Simulation summary

Calculations on the As_S defect (site 1 of 3) in hexagonal HgS (mercury sulfide) [P6₃mc] (1 in 18) with SevenNet-l3i5 (machine-learned potential) yield a substitution energy E_sub of 0.69 eV.